Calculated properties

With DFT (PBE), we obtain for monoclinic Zn2CdGa2GeO8 [Cm] a formation energy per atom of -1.48 eV/atom. With SevenNet-0 (machine-learned potential), we obtain for trigonal Li3LaCSe [P3m1] a formation energy per atom of -0.55 eV/atom. With SevenNet-0 (machine-learned potential), we obtain for rhombohedral InGaAsSb [R3m] a formation energy per atom of -0.20 eV/atom. With PET-OMAD-S (machine-learned potential), we obtain for orthorhombic GeSi2N4 [Imma] a formation energy per atom of -0.78 eV/atom. With PET-OMat-S (machine-learned potential), we obtain for a sheet of PbTl2GeTe2 [R3m] (1 layer) (remark: doubtful: it includes the strain energy of another functional's geometry) a formation energy per atom of 0.03 eV/atom. Calculations on monoclinic In5As4Sb [Cm] with DFT-LDA (remark: doubtful: it includes the strain energy of another functional's geometry) yield a formation energy per atom of -0.17 eV/atom. Calculations on tetragonal Fe2CoNi [P4/mmm] with WC (remark: doubtful: it includes the strain energy of another functional's geometry) yield a formation energy per atom of 0.01 eV/atom. Calculations on rhombohedral LiAlS2 [R3m] with PBE+D3(BJ) (remark: doubtful: it includes the strain energy of another functional's geometry) yield a formation energy per atom of -1.25 eV/atom.